Simulation summary

Q: What does HSE06 give for B on Se's site in MgZn3Se4 (P-43m) (an ordered alloy)?
A: The luminescence band width at 300 K for capture of an electron by the defect with charge 0 is 0.43 eV.

Q: What does r2SCAN+rVV10 give for layered hexagonal (held flat) Al0.67Sc0.33N with Mg on 2.08% of the cation sites and Si on 2.08% of the cation sites (stress-free, one quasi-random Al30Sc16SiMgN48 cell)?
A: The cell volume divided by the number of cation sites is 21.81 Å^3 and the c/a ratio is 1.245.

Q: What does r2SCAN give for a solute F atom at the [001] symmetric tilt CSL boundary Σ17(410) in fcc Cu (areal solute density 1/0.79 nm⁻²) (remark: not checked against measurements)?
A: The energy change on moving the solute from a substitutional site in bulk Cu to its most stable site on either fracture surface is -2.79 eV.

Task: estimate the r2SCAN+rVV10 result for the reaction Hf-O + H2S → Hf-SH + H-O of one molecule with one Hf-O bond in HfSiO4 in non-crystalline form (one representative bond of length 2.07 Å between the attacked Hf (bound to 6 O) and the departing O (bound to 1 Si and 2 Hf, at 100° and 141° to the bond)) (remark: this method missed its lab check on reaction energies; a learned potential made the glass; other bonds change too; the search is unsure in glasses with a metal; the attacked bond doesn't fully break).
Answer: energy of the product minus that of the free molecule plus the empty glass 0.78 eV